crystal, symmetry, functional, remark, energy of formation [eV/atom]
GeN2Zn, R3m, DFT-LDA, doubtful: it includes the strain energy of another functional's geometry, -0.3
Au2GeLi4Pb, R3m, PET-OMAD-S (machine-learned potential), -, -0.4
Ag2CuSn, P2_1/m, LAK, doubtful: it includes the strain energy of another functional's geometry, 0.2
As4Cd2GeSn, Aem2, PET-OMat-S (machine-learned potential), -, -0.1
ZrTe, P-6m2, revTPSS, -, -1.0
Pt2SnTaTe8, P2/m, r2SCAN+rVV10, doubtful: it includes the strain energy of another functional's geometry, -0.3
In2NTe, R-3m, LAK, doubtful: it includes the strain energy of another functional's geometry, 0.3
FeGe2NiO6, R-3, DFT-LDA, not the ground state; doubtful: it includes the strain energy of another functional's geometry, -1.4